Calculated properties

Calculations on RuF₅* → RuF₄* + F* on Ru(0001) precovered with 5.9 CH₃/nm² (1.02 nm² cell) with rev-vdW-DF2 yield a Ru-F distance in the transition state (breaking bond) of 2.61 Å, a magnitude of the transition state's imaginary frequency (rigid slab) of 134 cm-1, a net Bader charge on the adsorbate in the transition state of -1.74 e and a zero-point correction to the forward barrier of -0.03 eV.